Simulation summary

| formula | symmetry | case | functional | result |
|---|---|---|---|---|
| tetragonal Li9SbAs2 | I4/mmm, No. 139 | - | r2SCAN meta-GGA | electronic contribution to the dielectric constant from r2SCAN 7.92 |
| Na2Pb2Se3 | C2/c | - | r2SCAN+rVV10 | mean atomic volume 30 A^3/atom |
| LuAlO3 | Cmcm | - | DFT (PBE) | ΔEf -3.2 eV/atom |
| monoclinic FeRuF8 | C2/m, No. 12 | - | r2SCAN meta-GGA | net magnetization 0.0 μ_B/atom |
| K2MgFeH6 | P-3m1 | no spin | r2SCAN meta-GGA | mean atomic volume 14 A^3/atom |
| rhombohedral MnPdF6 | R-3, No. 148 | - | DFT (PBE) | ΔEf -1.9 eV/atom |
| monoclinic BaNi4Se6 | C2/m, No. 12 | - | HSE06 hybrid DFT | theoretical smallest direct band-gap energy Eg,dir 0.67 eV |
| GdLu3O6 | R3 | - | DFT (PBE) | mean atomic volume 14 A^3/atom |